compound  space group  case  method  average DOS within approximately ±0.4 eV of the Fermi level [states/eV per atom]
HfWCN  P3m1  neutral C-on-N antisite, 36-atom cell  DFT (PBE)  0.405